Calculated properties

Q: What does TM give for MnTe2 (R-3m) (remark: doubtful: it includes the strain energy of another functional's geometry)?
A: The ΔHf is -0.28 eV per atom.
Measurements on MnTe2 (Pa-3) find a formation enthalpy of -30 kcal/mol (298 K).

Q: What does HSE06 hybrid DFT give for TiNbAl6 (Cmmm)?
A: The computed band gap is 0.00 eV.

Q: What does HSE06 hybrid DFT give for B4Ga2N3P3 (P3m1)?
A: The ΔHf is -0.22 eV per atom.

Task: estimate the PET-OMat-S (machine-learned potential) result for Ni2SiSe4 (Fd-3m).
Answer: atomic volume 19.3 Å³ per atom

Task: estimate the WC result for P6Re3Sb2W (Cm).
Answer: density of states N(E) averaged over approximately EF ± 0.4 eV 0.336 states/eV per atom

Q: What does DFT (PBEsol) give for Mn3Pt2PdNi6 (Pmm2)?
A: The density of states N(E) averaged over approximately EF ± 0.4 eV is 1.088 states/eV per atom, the spin polarization ratio near the Fermi energy is 15.03 % and the largest atomic spin magnetic moment is 3.475 μB.

Q: What does DFT (PBEsol) give for FeSn2 (Fddd)?
A: The net magnetic moment μ is 0.52 μB/atom.

Q: What does SevenNet-l3i5 (machine-learned potential) give for As7La2SbSc6 (Imm2)?
A: The atomic volume is 23.4 Å³ per atom.